Formula; Case; Theory; Remark; Core-level Zr 3d5/2 binding energy (from the vacuum level of the adsorbate-free surface, calibrated to one measured line) [eV]
bare monoclinic-phase ZrO2 (-111) substrate; "surface Zr atom (bonded to 6 O, and to N of the adsorbate; 0.9 Å below the adsorbate-free surface's top heavy atom; one of 3 alike) beside reacted Zr(NMe2)4 (split into C6H18N3Zr (on O and Zr) and C2H6N (on Zr)), 0.75 nm⁻² coverage"; HSE06 ΔSCF on r²SCAN+rVV10 geometries; "its lab check passed, but had no case like this; its calibration, in a metal, may not carry over; other products may be lower; less sure for a transition metal in a compound"; 186.60